1. Hf6IrN4 (Cmcm): r2SCAN G-modulus 132 GPa, tensile modulus 333 GPa
2. WPd7 (Fm-3m): r2SCAN G-modulus 81 GPa, tensile modulus 215 GPa
3. HfSe5 (Cmcm): r2SCAN+D4 G-modulus 14 GPa, tensile modulus 37 GPa
4. nickeline (NiAs) (P63/mmc): r2SCAN+rVV10 G-modulus 59 GPa, tensile modulus 157 GPa